At the PBEsol level, Pt substituting for B in AgBC4N4 in P-43m (1 in 4) shows a substitution energy E_sub of 2.90 eV.
At the LDA level, Zr3Nb3Sn2Pb in P-62m (remark: doubtful: it includes the strain energy of another functional's geometry) shows a formation energy of -0.17 eV per atom.
According to PBEsol, a neutral Al interstitial in Sc3PtGa2Al3 in P-62m (27-atom cell) has an electronic DOS in a window of about ±0.4 eV centered on the Fermi energy of 0.402 states/eV per atom.
According to AM05, Pd4Mg3Al in Im-3m has an electronic DOS in a window of about ±0.4 eV centered on the Fermi energy of 0.392 states/eV per atom.